Computed values

compound, space group, system, theory, remark, "IP (HSE06, most stable facet) [eV]", E_vac − E_C (HSE06) [eV]
CuInTeS, Cc, (010) surface, "HSE06, as a correction to r2SCAN+rVV10", -, 5.40, 4.13
ordered AgAlTe1.5S0.5 (110) surface, "C2, no. 5", -, "HSE06, as a correction to r2SCAN+rVV10", -, 5.79, 3.54
K2HgSnSe4 (110) surface, "I-42m, no. 121", -, "HSE06, as a correction to r2SCAN+rVV10", about 2.2 eV more on a face of like energy, 4.06, 1.55
Na2HfS3 (10-1) surface, "C2/m, no. 12", -, "HSE06, as a correction to r2SCAN+rVV10", -, 5.89, 2.93
Ge2TeSe, R-3m, (10-14) surface, "HSE06, as a correction to r2SCAN+rVV10", the crystal distorts in a learned potential, 4.17, 3.69
LaGaTe2 (011) surface, "P2_1/m, no. 11", -, "HSE06, as a correction to r2SCAN+rVV10", about 1.2 eV more on a face of like energy, 4.59, 3.17
ordered CuInTe1.5S0.5 (110) surface, "C2, no. 5", -, "HSE06, as a correction to r2SCAN+rVV10", -, 5.28, 4.12
ZnHfN2 (11-20) surface, "P3m1, no. 156", -, "HSE06, as a correction to r2SCAN+rVV10", a learned potential puts a cut that couldn't be used 0.16 J/m² lower, 4.65, 1.29
bismuth diselenide (001) surface, "C2/m, no. 12", -, "HSE06, as a correction to r2SCAN+rVV10", from the mean of two unlike faces, 4.94, 3.82
Pb2HgO2F2 (001) surface, "C2/m, no. 12", -, "HSE06, as a correction to r2SCAN+rVV10", -, 6.11, 2.43
Ca5Si2N6 (11-1) surface, "C2/c, no. 15", -, "HSE06, as a correction to r2SCAN+rVV10", about 0.5 eV more on a face of like energy, 2.97, -0.42
AlSiP3 (001) surface, "Pnma, no. 62", -, "HSE06, as a correction to r2SCAN+rVV10", -, 5.35, 4.50